{"compound": "chalcopyrite CuGaTe2", "space_group": "I-42d", "system": "-0.75% uniaxial strain along [001]", "method": "HSE06", "avg. transverse strain ε_T [%]": 0.263}